Simulation summary

According to PBEsol, CuPtSbS2 [Cmc2_1] has a θD from the mean sound velocity of 288.2 K.